Calculated properties

[r²SCAN+D3(BJ)] La4TeSe3Cl4 in Fmm2, orthorhombic (remark: doubtful: the cell and its end members may not have kept one structure): energy of mixing ΔE_mix (reference states: LaSeCl and LaTeCl, both in space group Pmmn) = 17.85 meV/atom